First-principles data

Crystal; Symmetry; Functional; Result
KYTe2O6; Pnma; r2SCAN; "electric field gradient V_zz at K 1.36 ×10²¹ V/m²; EFG asymmetry (K) 0.32; size of the K NMR quadrupolar coupling C_Q 1.98 MHz; highest-frequency K NQR line 1.01 MHz; electric field gradient V_zz at Y 1.36 ×10²¹ V/m²; EFG asymmetry (Y) 0.35"
Al4Au2CaSi; P4/nmm; r2SCAN; "per-atom electron population of the occupied Au(5d) states 9.5; Au 5d-band center vs. E_F (occupied states) -6.19 eV; per-atom electron population of the occupied Al(3p) states 2.3; Al 3p-band center vs. E_F (occupied states) -3.95 eV; per-atom electron population of the occupied Si(3p) states 3.4; Si 3p-band center vs. E_F (occupied states) -3.37 eV"